When Ti3SiS8 (C2/m) is calculated with GFN1-xTB (tight binding), the DOS near EF (about ±0.4 eV) is 0.475 states/eV per atom, the polycrystalline shear modulus in the Voigt-Reuss-Hill approximation is 59.15 GPa and the E_VRH is 137.3 GPa.